Task: estimate the HSE result for monoclinic Zn2CaCs2Se3S (space group Cm) (remark: without LO-TO splitting).
Answer: top optical phonon 252 cm⁻¹

Q: What does MS-PBEl give for beta1-AlCu3 (space group Fm-3m) (+0.75% uniaxial strain along [111])?
A: The volume is 12.2 Å³ per atom.

Task: estimate the PBEsol+DMFT result for L12 Ir3Ti (at 2 GPa).
Answer: largest lasting moment of a d shell in the paramagnet 0.000 μB, largest instantaneous moment of a d shell 1.566 μB and mass enhancement of the quasiparticles 1.014

Task: estimate the TM result for orthorhombic AgCo2Zr2 (space group Immm) (-1.5% biaxial strain in the (001) plane).
Answer: net moment 0.14 μB per atom